Simulation summary

G0W0 with spin-orbit coupling predicts that GaZnAgS3 (#8) has a calculated band gap of 2.10 eV.
r²SCAN gives SrBaSiS4 (#11) a calculated band gap of 3.36 eV.
DD-r²SCANH gives Sc4Ti3O12 (P-1) a calculated band gap of 5.01 eV.
HSE06 predicts that Rb2Te3 (#62) has a calculated band gap of 1.39 eV.
DD-RSH-CAM with spin-orbit coupling predicts that hafnon (HfSiO4) has a calculated band gap of 8.95 eV. In experiments on HfSiO4 (amorphous), the band gap is 6.0 eV.
r²SCAN predicts that Rh2CaP2 (#139) has a calculated band gap of 0.00 eV.
r²SCAN gives ScRh2Cd (Fm-3m) a calculated band gap of 0.00 eV.
HSE06 gives NbSc7B24O48 (#1) a calculated band gap of 2.40 eV.